Task: estimate the r2SCAN+rVV10 result for an adsorbed W cluster of 3 atoms on alpha-cristobalite SiO2 (101) having 4.9 NH2 sites per nm² (lowest-energy structure lying parallel to the surface) (remark: may include a change of the surface itself; the surface is metastable, as it has a lower form).
Answer: shortest W-W distance within the cluster 2.27 Å, shortest distance to a surface N atom 2.35 Å, net Bader charge on the cluster 0.07 e, net Hirshfeld spin moment on the cluster 1.8 μB and adhesion energy against the free cluster frozen in this shape (positive if bound) 2.21 eV